Simulation summary

Within HSE06@PBE, the (100) surface of LiSiNO (space group Pca21) (13.0 Å film) is found to have a valence band maximum below the vacuum level of 7.03 eV.
Within PBE, SnSi₅Ge₆ (space group Pm) (remark: doubtful: it includes the strain energy of another functional's geometry) is found to have a ΔEf of 0.07 eV/atom.
Within PBEsol, MgScGaO₄ (space group R3m) is found to have a computed minimum vertical band gap of 3.279 eV.
Within PBEsol, V_Ir× in Ru₅Ir (space group R32) (24-atom host supercell) is found to have a near-Fermi-level density of states (DOS, window half-width ≈ 0.4 eV) of 0.908 states/eV per atom.
HfSnGe₂Si₂N₈ (space group P1) was studied in PBEsol, where its static k value equals 15.2.
W_Mo× in a sheet of WMo₂S₆ (36-atom host supercell) was studied in PBEsol, where its CBM depth below vacuum equals 4.14 eV.
Cu₂Ni₃Sn₂ (space group C2/m) was studied in PBE, where its computed band-gap energy equals 0.00 eV.
Sr_Ba× in ordered Ba₀.₅Sr₀.₅Hf₀.₅Ti₀.₅O₃ (space group F-43m) (40-atom host supercell) was studied in LDA, where its computed widest band gap in the vicinity of the Fermi level equals 2.311 eV and its computed highest occupied to lowest unoccupied eigenvalue gap equals 2.311 eV.
The (10-10) surface of Pt2Al3 (space group P-3m1) (3.6 Å film) was studied in vdW-DF-cx, where its near-Fermi-level density of states (DOS, window half-width ≈ 0.2 eV) equals 0.534 states/eV per atom.
A free-standing 2D crystal of HfPt₃Se₄Te₄ (space group P3m1) (2-layer slab) was studied in r2SCAN+D3(BJ) (remark: doubtful), where its valence band maximum below the vacuum level equals 5.65 eV.
The (10-10) surface of wurtzite GaN (space group P63mc) (8.4 Å film) was studied in HSE06@PBE, where its computed band-gap energy equals 2.65 eV. In experiments on bulk GaN (P63mc), the band gap is 3.4 eV (bulk).
Within r²SCAN, V_B× (next to 6 B) in boron subphosphide (space group R-3m) (28-atom host supercell) is found to have a mean outward relaxation of the nearest neighbours around the defect of 0.040 Å and a largest atomic shift in the host crystal of 0.257 Å.